DFT results

Calculations on octafluorocyclobutane adsorbed on hydroxylated bixbyite In2O3(111), with 3.4 bridging OH per nm² (molecularly adsorbed at 0.56 per nm²) with r2SCAN+rVV10 yield a net Bader charge on the adsorbate of -0.05 e and a vacuum level shift on adsorption of 0.06 eV.

Calculations on an In atom (neighbours O at 2.09 and 2.14 Å; H at 2.02 Å; nearest metal Zn at 3.24 Å; 1.59 Å from the defect) with the most spin in its sphere at an O vacancy holding one H (charge 0; as H on metal; the missing O was bonded to 2 In and 2 Zn; nearest metals In at 1.6 Å, In at 2.1 Å, Zn at 2.3 Å, Zn at 3.1 Å and Zn at 3.5 Å) in amorphous oxide with a metal composition of In:Ga:Zn = 5:1:6 with r²SCAN (remark: not checked against measurements; a learned potential made the glass; it may ionize in a larger cell; this method's Ga and In couplings were 30 to 70% too small in two measured radicals; the isotropic part lacks core polarization; this form is never the stable one in HSE06) yield an isotropic ¹¹⁵In hyperfine coupling of 7193 MHz, a principal ¹¹⁵In hyperfine value (smallest in size) of 7103 MHz, a principal ¹¹⁵In hyperfine value (middle in size) of 7107 MHz and a principal ¹¹⁵In hyperfine value (largest in size) of 7368 MHz.

Calculations on a Zn atom (bonded to 4 O; 2.83 Å from the defect) at an O vacancy with one H 3.6 Å away (charge -1; as H on metal; the missing O was bonded to 3 In and 1 Ga; the metals nearest to the vacant site are Zn at 1.5 Å, Ga at 1.6 Å, In at 2.5 Å, Zn at 2.8 Å and Zn at 3.5 Å) in amorphous In-Ga-Zn oxide (In:Ga:Zn = 3:1:2) with HSE06 on r2SCAN geometries (remark: such values missed their lab check; a learned potential made the glass; it may ionize in a larger cell; metals trap two of the electrons, and in HSE06 such forms are almost never as stable as charge +1) yield a quadrupole coupling C_Q of ⁶⁷Zn of 14.5 MHz.

Calculations on a B_i center in β-silicon nitride with DD-RSH-CAM yield a distance from the B atom to its nearest neighbour, Si (charge -4) of 1.86 Å and a distance from the B atom to its nearest neighbour, Si (charge -5) of 1.81 Å.

Calculations on the aqueous equilibrium [Sr(C2H5O7P2)(H2O)7]⁻ ⇌ [Sr(C2H4O7P2)(H2O)5]²⁻ + 2 H2O + H⁺ (ligand, in any protonation state: 1-hydroxyethane-1,1-diphosphonate) with PBE0-D3(BJ)/SMD//B3LYP-D4 with no outer waters and a literature proton hydration energy (remark: the same calculation in ωB97M-V/SMD missed its lab check; the method's mean absolute error on like measurements is 4.1 log units) yield a pKa at 25 °C of 14.2.

Calculations on the Sn_Hf-Zr_Hf associate in monoclinic hafnium oxide (charge -2, atom: O with 1 Zr at 1.98 Å, 1 Hf at 2.08 Å and 1 Sn at 2.17 Å, 2.0 Å from the defect) with r2SCAN ΔSCF (remark: such values missed their lab check) yield a core-level O 1s binding-energy shift (relative to the same site in the perfect crystal) of -0.84 eV, a core-level O 1s binding-energy shift (relative to the mean over O's sites in the perfect crystal) of -1.08 eV, an initial-state part of the O 1s shift (relative to the same site in the perfect crystal) of -0.60 eV and a final-state (screening) part of the O 1s shift (relative to the same site in the perfect crystal) of -0.24 eV.

With DD-PBE0 on HSE06 geometries, we obtain for a Pt_Ge center in germanium (at the measured lattice, charge -1, spin 1/2, about Cs symmetry, nucleus: Ge with 4 Ge at 2.44 to 2.45 Å, 4.02 Å from the atom with the most spin, mean of 2 alike) (remark: sensitive to the k-mesh) a net spin on the atom (in its Voronoi cell) of 0.044 electrons.

Calculations on the reaction Cu(CH3C(O)CHC(CH2)O)(P(CH3)3)* → Cu(P(CH3)3)* + CH3C(O)CHC(CH2)O* on Al/Cu-terminated θ-CuAl2(101) with harmonic transition-state theory on optB88-vdW//rev-vdW-DF2 (remark: the same calculation in rev-vdW-DF2 missed its lab check on barriers; the saddle has no imaginary mode on a rigid slab; DFT didn't follow the whole path; an earlier saddle may be higher) yield a log10 of the forward rate constant in s⁻¹ (200 °C) of 9.2, a log10 of the forward rate constant in s⁻¹ (300 °C) of 9.9, a log10 of the forward rate constant in s⁻¹ (400 °C) of 10.4 and a log10 of the backward rate constant in s⁻¹ (300 °C, per site at unit coverages) of 3.8.

Calculations on interfacial diffusion of B at the Mo(110)/β-Si3N4(0001) coincidence interface (15:2 coincidence cell, rotation angle 19.5°, Si3N4 strained by 3.6% and 1.5%) with GGA-PBEsol (remark: the same calculation in r2SCAN missed its lab check; an idealized interface; some host atoms leave their sites in the lowest form) yield a migration barrier of the interstitial B (along [-111]) of 2.26 eV and a migration barrier of the interstitial B (along [1-12]) of 1.78 eV.

With r²SCAN, we obtain for Ga on Ta's site in amorphous Ni50Ta50 (mean over sites) (remark: not checked against measurements; a learned potential made the glass; only 2 sites gave a value) a substitution energy (against bulk Ga and bulk Ta) of -0.64 eV.

Calculations on the Ti_Ga-V_O associate in β-gallium oxide (Ga site with 6 O neighbours at a mean 2.00 Å and O site with 4 Ga neighbours at a mean 2.01 Å, magnetic moment 0 μ_B at q = +3 and 1 μ_B at q = +2) with r²SCAN (remark: one charge is never the lowest (negative U); the pair isn't bound at some charges; such energies were too low in their lab check) yield a vertical photoionization energy (electron release from charge +2) of 1.67 eV.

Calculations on the P21/c monoclinic phase of HfO2 with Tb dopants at 6.25% of cation sites and charge-neutralizing O vacancies at 1.56% of sites (zero pressure, one Hf30Tb2O63 SQS) with r2SCAN+rVV10 yield a density of 9.959 g/cm³ and an effective polar phonon frequency of 341 cm-1.

With harmonic transition-state theory on optB88-vdW//rev-vdW-DF2, we obtain for Al(CH3)ClF(ads) → Al(CH3)Cl(ads) + F(ads) on Al-terminated D023-ZrAl3(110) (remark: the same calculation in rev-vdW-DF2 missed its lab check on barriers) a log10 of the forward rate constant in s⁻¹ (200 °C) of 7.9, a log10 of the forward rate constant in s⁻¹ (300 °C) of 8.8, a log10 of the forward rate constant in s⁻¹ (400 °C) of 9.5, a log10 of the backward rate constant in s⁻¹ (300 °C, per site at unit coverages) of 11.1 and a log10 of the reaction probability per collision from the gas (300 °C) of 0.0.

With r2SCAN+rVV10, we obtain for the reaction H2O(g) → OH* + H* (dissociative adsorption) at two atoms of one trimer (bare As and bare As) on bare (111)B face of GaAs reconstructed with 2×2 periodicity (in-plane supercell area 1.66 nm²) a zero-point correction to the activation barrier (from the adsorbed state) of -0.12 eV, a zero-point correction to the transition-state energy (relative to the separated reactants) of -0.08 eV and a zero-point correction to the adsorption energy before reaction of 0.04 eV.

Calculations on the reaction O-VOCl2* + H2O → O-VCl2(OH)2* (addition across a double bond; following O-H* + VOCl3 → O-VOCl2* + HCl; the grafted V is bonded to one O of the surface) on α-cristobalite SiO2(101) surface with a single-silanol density of 4.9 nm⁻² (in-plane supercell area 1.63 nm²) with transition-state theory on HSE06-D3(BJ)//r2SCAN+rVV10 (remark: not checked against measurements) yield a log10 of the rate constant of crossing the barrier in s⁻¹ (from the adsorbed state, 300 °C) of 1.0 and a log10 of the rate constant of crossing the barrier in s⁻¹ (from the adsorbed state, 400 °C) of 2.5.

Calculations on a C atom (bonded to O and Ru; one of 3 alike) of intact adsorbed tricarbonyl(1,3-cyclohexadiene)ruthenium on hydroxylated m-ZrO2(-111) slab with 4.5 bridge-bonded OH per nm² of surface (areal coverage of 0.75 per square nanometer) with r2SCAN ΔSCF on r2SCAN+rVV10 geometries (remark: its lab check passed, but had no case like this) yield a core-level C 1s binding energy (from the vacuum level of the adsorbate-free surface, calibrated to one measured line) of 292.49 eV.